First-principles data

| compound | symmetry | method | result |
|---|---|---|---|
| monoclinic Ba2SSe3 | Pc | DFT-LDA | average Se nearest-neighbor distance 2.382 Å; average S nearest-neighbor distance 2.299 Å |
| Sb4S3Se3 | P21/m | r2SCAN+D3(BJ) | average Se nearest-neighbor distance 2.646 Å |
| monoclinic S3Sb4SeTe2 | Pm | r2SCAN+D3(BJ) | average Se nearest-neighbor distance 2.633 Å; average Te nearest-neighbor distance 2.867 Å |
| monoclinic CsK3S5Se | Cm | GGA-PBEsol | average Se nearest-neighbor distance 2.244 Å; average S nearest-neighbor distance 2.158 Å |